{"compound": "Cr1 Li2 O4 Sr1", "space_group": "I-42m, #121", "method": "r2SCAN meta-GGA", "ΔHf [eV/atom]": -2.5}
{"compound": "S1 Se3 W2", "space_group": "P3m1, #156", "method": "RPA@r2SCAN", "ΔHf [eV/atom]": -0.7}
{"compound": "Ga3 Mg2 Rh2", "space_group": "C2/m, #12", "method": "SevenNet-l3i5 (machine-learned potential)", "remark": "doubtful: it relaxed to a cell whose proportions differ from the given one's by over 8%", "ΔHf [eV/atom]": -0.6}
{"compound": "Fe2 Ni1 Zr3", "space_group": "I4/mmm, #139", "method": "SevenNet-l3i5 (machine-learned potential)", "ΔHf [eV/atom]": -0.3}